First-principles data

compound & space group & case & method & remark & result \\
\hline
ordered InP$_{0.5}$Sb$_{0.5}$ & Pm, no. 6 & cadmium substitutional on indium ($\mathrm{Cd_{In}}$) (site 4 of 6), 1 out of 12 & rev-vdW-DF2 & doubtful & energy of substitution 0.41 eV \\
RuTaZr & - & film, in (110) orientation,, thickness ~11 Å, Rh replacing the outermost Ru atoms & HSE12s & - & WF 4.15 eV \\
Al$_9$FeMg$_3$Si$_5$ & P-62m, no. 189 & zinc substitutional on aluminum ($\mathrm{Zn_{Al}}$) (3-fold site), 1 out of 18 & r²SCAN & doubtful & energy of substitution 0.28 eV \\
Al$_3$CrHf$_3$Ge$_2$ & P31m, no. 157 & neutral aluminum vacancy ($\mathrm{V_{Al}}$), 27 atoms per supercell & vdW-DF-cx & - & density of electronic states g(E) within roughly 0.4 eV on either side of the Fermi level 0.588 states/eV per atom; spin polarization P close to the Fermi level -14.22 %; net spin magnetic moment per cell 1.555 μB; maximum local spin moment 0.896 μB \\
RuLiO$_3$ & R3c, no. 161 & (11-20)-oriented surface, slab thickness = 10.0 Å & MACE-MPA-0 (machine-learned potential) & - & E$_{surf}$ 0.91 J m-2 \\
V$_9$S$_8$ & P1, no. 1 & neutral vanadium vacancy ($\mathrm{Vac_{V}}$) (site 9 of 9), 34 atoms per supercell & GGA-PBEsol & doubtful: the average over energy may be far from the value at the Fermi level itself, and can even change the other way & density of electronic states g(E) within roughly 0.4 eV on either side of the Fermi level 0.651 states/eV per atom \\
NiSe & P42/mnm & - & DFT-LDA & - & density of electronic states g(E) within roughly 0.2 eV on either side of the Fermi level 0.757 states/eV per atom \\
MnCrNb$_2$ & Fm-3m, no. 225 & (1 1 0)-oriented surface, slab thickness = 4.3 Å & r²SCAN & - & net magnetization 0.94 Bohr magnetons per atom \\